Simulation summary

Within r2SCAN+rVV10, AuKTe (space group P63/mmc, hexagonal) is found to have an optical reflectivity R at 450 nm of 26 %, an optical reflectivity R at 550 nm of 24 %, an optical reflectivity R at 633 nm of 23 % and an optical reflectivity R at 650 nm of 23 %. Within r2SCAN, La3Ge2Si4 (space group C2/m) is found to have an optical reflectivity R at 450 nm of 51 %, an optical reflectivity R at 550 nm of 57 %, an optical reflectivity R at 633 nm of 61 % and an optical reflectivity R at 650 nm of 62 %. Within r2SCAN, Mo10Si5P (space group I422, tetragonal) is found to have an optical reflectivity R at 450 nm of 56 %, an optical reflectivity R at 550 nm of 53 %, an optical reflectivity R at 633 nm of 55 % and an optical reflectivity R at 650 nm of 55 %. Within r2SCAN, TiSiS (space group P4/nmm, tetragonal) is found to have an optical reflectivity R at 450 nm of 47 %, an optical reflectivity R at 550 nm of 47 %, an optical reflectivity R at 633 nm of 50 % and an optical reflectivity R at 650 nm of 51 %. Within r2SCAN, GaAgCa2 (space group Fm-3m, cubic) is found to have an optical reflectivity R at 450 nm of 51 %, an optical reflectivity R at 550 nm of 40 %, an optical reflectivity R at 633 nm of 44 % and an optical reflectivity R at 650 nm of 49 %. Within r2SCAN, Ca2NiRuSi2 (space group P-4m2) is found to have an optical reflectivity R at 450 nm of 37 %, an optical reflectivity R at 550 nm of 52 %, an optical reflectivity R at 633 nm of 53 % and an optical reflectivity R at 650 nm of 54 %. AlAgMg (space group Pnma, orthorhombic) was studied in r2SCAN, where its optical reflectivity R at 450 nm equals 72 %, its optical reflectivity R at 550 nm equals 64 %, its optical reflectivity R at 633 nm equals 59 % and its optical reflectivity R at 650 nm equals 58 %. AlInTi4C2 (space group P-6m2, hexagonal) was studied in r2SCAN, where its optical reflectivity R at 450 nm equals 47 %, its optical reflectivity R at 550 nm equals 49 %, its optical reflectivity R at 633 nm equals 49 % and its optical reflectivity R at 650 nm equals 48 %. AlW2Si3 (space group P4mm, tetragonal) was studied in r2SCAN, where its optical reflectivity R at 450 nm equals 44 %, its optical reflectivity R at 550 nm equals 41 %, its optical reflectivity R at 633 nm equals 39 % and its optical reflectivity R at 650 nm equals 39 %.